Simulation summary

Within r2SCAN-D4//ωB97X-D3(BJ), gaseous Zn(NHMe)⁺ (singlet, cation of: (methylamido)zinc) (remark: a ground state's spin is unsure; the ion is at best metastable) is found to have an E$_{el}$(S = 1) − E$_{el}$(S = 0) of 0.06 eV.
MoCl5 adsorbed on a full inhibitor layer of hexanethiol (bound by HexSH → C6H13S* + ½ H2; 6.1 per nm²), less one molecule per cell, on bare W(110) surface (in-plane cell area 1.48 nm², pressure of the gas 10 Pa) was studied in transition-state theory on rev-vdW-DF2//r2SCAN+rVV10 (remark: not checked against measurements; each molecule is taken to wait as the bound ion; it binds more strongly between the inhibitors; the adsorbed precursor is ionized, so this holds only at about one per cell; the reference layer relaxed to a lower form; with estimated vibrations), where its log10 of the fractional coverage of physisorbed or chemisorbed intact molecules in equilibrium with the gas at 400 °C, not counting reactions equals -2.5.
the cleavage of the Si-N bond in Si(NH$_2$)(OH)$_2$-NH$_2$ (a Si3N4 model cluster) by aqueous F⁻ (associative pathway, 3 additional explicit waters, etchant concentration 1 mol/L) was studied in ωB97M-V/SMD//B3LYP-D4 (remark: this method missed its lab check), where its electronic complexation energy (reactant complex minus separated reactants) equals -58.4 kJ/mol, its ΔE$_{elec}$ of TS1 (Si-F formation) vs. separated reactants equals -20.2 kJ/mol, its electronic energy change from the separated reactants to the first intermediate (adduct) equals -47.4 kJ/mol, its ΔE(TS2, H transfer) relative to separated reactants equals -29.1 kJ/mol, its relative electronic energy of the second intermediate (adduct, separated reactants set to zero) equals -49.6 kJ/mol and its TS3 electronic energy (H transfer, vs. free reactants) equals -38.0 kJ/mol.
Within HSE06, a Si vacancy defect in ZrSiO$_4$ (zirconium silicate) (I4$_1$/amd) (charge -3, spin 1/2, about Cs symmetry, nucleus: Zr with 8 O at 2.06 to 2.27 Å, 2.06 Å from the atom with the most spin) (remark: this charge is never the stable one; the isotropic part is numerically unsure by about 3 MHz; the isotropic part lacks core polarization) is found to have a ⁹¹Zr hyperfine interaction tensor eigenvalue closest to zero of -3.02 MHz, a ⁹¹Zr principal hyperfine coupling constant of intermediate magnitude of 5.61 MHz and a largest-magnitude principal value of the ⁹¹Zr hyperfine tensor of 5.62 MHz.
Within r2SCAN, a Bi dopant on a Ti site in anatase titanium dioxide (charge +1, atom: O with 2 Ti at 1.93 to 2.01 Å and 1 Bi at 2.05 Å, 2.0 Å from the defect) is found to have a ground-state Bader charge of O of -1.16 e and an O Bader charge variation ΔQ with respect to the perfect lattice of 0.00 e.
Dissolved Ta in Mo2N (I41/amd) (rich limits set by the pure elements or spontaneous vacancies, ignoring other compounds) was studied in optB86b-vdW on r2SCAN geometries (remark: the same calculation in r2SCAN missed its lab check; the host's order may not be its lowest; the perfect host can distort, which makes this less sure; this route is in doubt), where its activation energy for Mo-vacancy-mediated diffusion at equilibrium under Mo-rich conditions, referenced to the most stable site equals 2.96 eV and its activation energy for Mo-vacancy-mediated diffusion at equilibrium under N-rich conditions, referenced to the most stable site equals 2.70 eV.
Within RPBE, Cl substituting for Al at the coincidence interface of RuAl(110) with N-terminated TiN(111) (one solute atom per 1.64 nm², matched at 13:21 surface cells, rotated by 11.3°, TiN strained by 1.7% and -1.2%) (remark: not checked against measurements; an idealized interface, with no sites tried inside the TiN) is found to have a lowest segregation energy, referenced to a substitutional site in bulk RuAl (negative values favour segregation) of -1.30 eV.
Within harmonic transition-state theory on rev-vdW-DF2, the reaction CH2CH* → CH2* + CH* on Rh(211) (remark: this method missed its lab check on barriers) is found to have a decadic logarithm of the forward rate coefficient in s⁻¹ at 200 °C of 2.9, a decadic logarithm of the forward rate coefficient in s⁻¹ at 300 °C of 4.6, a decadic logarithm of the forward rate coefficient in s⁻¹ at 400 °C of 5.8 and a log10 k$_b$ (s⁻¹ per site, unit coverages) at 300 °C of 1.5.